First-principles data

formula	symmetry	case	method	result	expt.
Tl$_{2}$OsBr$_{4}$Cl$_{2}$	C2/m, no. 12	-	r²SCAN+rVV10	magnitude of m$_{s}$(Os) with SOC 1.04 Bohr magnetons	-
ordered KGa$_{0.5}$Al$_{0.5}$Se$_{2}$	I-4, no. 82	-	hybrid DFT (HSE06)	theoretical E$_{g}$^dir 3.22 eV; theoretical SOC-corrected band gap 3.18 eV	-
SnSbSe	R-3m, no. 166	-	r²SCAN+rVV10 shifted to the HSE06 gap	theoretical offset of the absorption onset above the band gap 0.20 eV; lowest photon energy with direct absorption coefficient α$_{dir}$ ≥ 10 μm⁻¹ 0.90 eV; direct contribution to the absorption coefficient at 589 nm 62 per μm; ideal solar conversion efficiency of a 0.5 micron thick PV cell without phonon-assisted absorption 2.0 %	-
ordered CuI$_{0.5}$Br$_{0.5}$	I-42d, no. 122	-	hybrid DFT (HSE06)	theoretical band-gap energy 2.47 eV	-
ordered RhTeBr$_{0.5}$Cl$_{0.5}$	Cm, no. 8	-	r²SCAN+rVV10 shifted to the HSE06 gap	RI at 589 nm (vibration direction 57° from a) 3.67; refractive index n along [010] at λ = 589 nm 4.12; principal index of refraction at λ = 589 nm with vibration direction 29° from c 4.93	-
C$_{10}$H$_{10}$O$_{12}$Zn$_{2}$	P2$_{1}$/c, no. 14	-	r²SCAN+rVV10 shifted to the HSE06 gap	principal index of refraction at λ = 589 nm with vibration direction 24° from c 1.58; RI at 589 nm (vibration direction 50° from a) 1.78; refractive index n along [010] at λ = 589 nm 1.82	-
Ba2CaMg3Sn4	P-4m2	119Sn Mössbauer spectrum	DFT (r2SCAN)	mean IS (vs. CaSnO$_{3}$ or SnO$_{2}$) 2.04 mm/s	-
dimanganese phosphide	P4/nmm, no. 129	-	DFT (r2SCAN)	mean Bader atomic volume of manganese 10.6 Å3; mean Bader atomic volume of phosphorus 17.1 Å3	-
La$_{2}$AuAlSe$_{5}$	Cmc2$_{1}$, no. 36	-	r²SCAN+rVV10	mean Bader atomic volume of lanthanum 21.6 Å3; mean Bader atomic volume of gold 23.5 Å3; mean Bader atomic volume of aluminum 6.1 Å3; mean Bader atomic volume of selenium 30.2 Å3	-
La$_{2}$Pd$_{9}$Al$_{16}$	Immm, no. 71	-	DFT (r2SCAN)	abs. cross section per particle volume (small sphere in water, 400–700 nm) 18 μm²/μm³; abs. cross section per particle volume (small sphere in water, 700–1350 nm) 5.4 μm²/μm³	-
Cu$_{4}$FeGe$_{2}$S$_{7}$	C2, no. 5	-	DFT (r2SCAN)	iron electric field gradient (V$_{zz}$) -10.6 ×10²¹ V/m²; EFG asymmetry (Fe) 0.08; germanium electric field gradient (V$_{zz}$) 5.79 ×10²¹ V/m²; EFG asymmetry (Ge) 0.49; Ge quadrupolar coupling constant C$_{Q}$ (absolute value) 27.4 MHz; frequency of the uppermost Ge NQR line 4.48 MHz	-
MnGa$_{2}$WO$_{8}$	Cmmm, no. 65	-	r²SCAN+U	electron effective mass m* 0.75 m_e	-
magnesium iodate	P2$_{1}$, no. 4	-	DFT (r2SCAN)	electron effective mass at 9° from the c axis 1.3 m_e; electron effective mass m$_{e}$* along the b direction 1.4 m_e; electron effective mass at 9° from the normal to the bc plane 3.4 m_e	-
NpSe2Cl2	C2/m	-	r²SCAN+rVV10 shifted to the HSE06 gap	theoretical offset of the absorption onset above the band gap 0.03 eV; lowest photon energy with direct absorption coefficient α$_{dir}$ ≥ 10 μm⁻¹ 1.37 eV; direct contribution to the absorption coefficient at 589 nm 7.5 per μm; ideal solar conversion efficiency of a 0.5 micron thick PV cell without phonon-assisted absorption 32.4 %	-
ZrSnSe$_{3}$S	Pmn2$_{1}$, no. 31	-	r²SCAN+rVV10	interband absorption onset energy 0.60 eV; α$_{s}$ (opaque sample) 69 %; T$_{vis}$ of a 10 nm film 51 %; spectral width of the hyperbolic regime 0.00 eV; average interband dielectric loss factor ε″ over the 800–2500 nm band 3.2	-
CaY	P-3m1, no. 164	-	DFT (r2SCAN)	local magnetic moment on Y 0.35 Bohr magnetons	-
ordered Sc$_{2}$PSe$_{0.5}$S$_{0.5}$	I-4m2, no. 119	-	DFT (r2SCAN)	modulus of rigidity (G) 68.0 GPa; Young's modulus 166 GPa; Poisson ratio (ν) 0.22; mass density 3.87 g/cm3; bulk modulus B 97.9 GPa; universal anisotropy index A^U 0.39	-
LiBiW$_{2}$O$_{8}$	P2/c, no. 13	-	DFT (r2SCAN)	n(O 2p) per atom summed over filled states 4.9; band center ε_2p − E$_{VBM}$ of occupied O states -3.42 eV	-
ordered Hf$_{0.5}$Zr$_{1.5}$SnC	P3m1, no. 156	-	DFT (r2SCAN)	density of states at the Fermi level with spin-orbit coupling 0.39 per eV per atom	-
Cs$_{4}$CaCl$_{6}$	R-3c, no. 167	-	r²SCAN+rVV10	n(Cs 5p) per atom summed over filled states 6.0; band center ε_5p − E$_{VBM}$ of occupied Cs states -5.83 eV; n(Cl 3p) per atom summed over filled states 5.8; band center ε_3p − E$_{VBM}$ of occupied Cl states -0.59 eV	-
tantalum tetratelluride	P4/ncc, no. 130	-	hybrid DFT (HSE06)	theoretical band-gap energy 0.00 eV	TaTe4 (phase not stated): band gap 0 eV (metallic, no gap)
Y8GaSb3Te4	R-3m	-	r²SCAN+rVV10	bulk modulus K 64 GPa	-
silica	C222$_{1}$, no. 20	-	r²SCAN shifted to the HSE06 gap	lowest photon energy with direct absorption coefficient α$_{dir}$ ≥ 1 μm⁻¹ 9.20 eV; theoretical offset of the absorption onset above the band gap 1.71 eV; lowest photon energy with direct absorption coefficient α$_{dir}$ ≥ 10 μm⁻¹ 9.56 eV; direct contribution to the absorption coefficient at 589 nm 0.00 per μm; ideal solar conversion efficiency of a 0.5 micron thick PV cell without phonon-assisted absorption 0.0 %	-
La2VZnN	P4/mmm	-	DFT (r2SCAN)	Drude plasma frequency 2.93 eV; Fermi velocity v$_{F}$ (rms) 3.80 ×10⁵ m/s; bulk resistivity × electron mean free path 23.3 ×10⁻¹⁶ Ω m²; minimum unscreened plasma frequency 2.84 eV; ω$_{p}$,max 2.98 eV; ρλ along the most favorable axis 22.0 ×10⁻¹⁶ Ω m²	-